Simulation summary

G0W0@ωB97X-D3(BJ)//ωB97X-D3(BJ) gives gaseous B(allyl)Me2 (name: (allyl)dimethylborane) (remark: not checked against measurements) a binding energy of occupied level 13 (counted from the highest, with levels of like energy grouped) of 22.0 eV, a binding energy of occupied level 14 (counted from the highest, with levels of like energy grouped) of 23.1 eV and a binding energy of occupied level 15 (counted from the highest, with levels of like energy grouped) of 24.8 eV.
G0W0@ωB97X-D3(BJ)//ωB97X-D3(BJ) predicts that gaseous CoCp(C4H6) (name: (butadiene)(cyclopentadienyl)cobalt) (remark: not checked against measurements) has a binding energy of occupied level 13 (counted from the highest, with levels of like energy grouped) of 13.6 eV, a binding energy of occupied level 14 (counted from the highest, with levels of like energy grouped) of 13.9 eV, a binding energy of occupied level 15 (counted from the highest, with levels of like energy grouped) of 14.8 eV, a binding energy of occupied level 16 (counted from the highest, with levels of like energy grouped) of 16.6 eV, a binding energy of occupied level 17 (counted from the highest, with levels of like energy grouped) of 17.4 eV and a binding energy of occupied level 18 (counted from the highest, with levels of like energy grouped) of 17.6 eV.